DFT results

RPBE//rev-vdW-DF2 run on H2O on O-precovered Ir(111) (9.7 O/nm²), 1.03 nm² surface supercell (remark: the same calculation in rev-vdW-DF2 missed its lab check on clean surfaces; the layer rearranges into a higher form than its reference, and a lower one may exist; the search may have missed a lower arrangement of the layer) finished: adsorbate binding energy (negative = attractive) = 0.20 eV, adsorption energy difference from the bare surface (positive if weaker) = 0.28 eV